First-principles data

At the HSE06 on r2SCAN+rVV10 geometries level, a vacuum-separated ZrO2 (100) slab containing 6 cation planes and constructed from the non-centrosymmetric orthorhombic structure (space group Pca2_1) (polar c axis, 2 O replaced with F (2 F per O) on each face of a 26 Å² surface cell) (remark: this method missed its lab check; the k-mesh can miss a band edge) shows an ionisation energy (from the bulk band edge, mean of both faces) of 10.24 eV. At the one-shot HSE06 on r2SCAN+rVV10 orbitals and geometries level, a free-standing HfO2 slab (parent phase: monoclinic P21/c, orientation: (-111), cation layers: 2) (no adsorbates) (remark: this method missed its lab check; the k-mesh can miss a band edge) shows an ionisation energy (from the bulk band edge, mean of both faces) of 7.83 eV. At the one-shot HSE06 on r2SCAN+rVV10 orbitals and geometries level, a vacuum-separated Hf0.5Zr0.5O2 (011) slab containing 5 cation planes and constructed from the non-centrosymmetric orthorhombic structure (space group Pca2_1) (c-axis polarization, alternating hafnium and zirconium planes, uncovered surfaces) (remark: this method missed its lab check; it may have no barrier to the lower form; only metastable; the k-mesh can miss a band edge) shows an ionisation energy (from the bulk band edge, polarization's positive face) of 6.36 eV and an ionisation energy (from the bulk band edge, polarization's negative face) of 7.79 eV.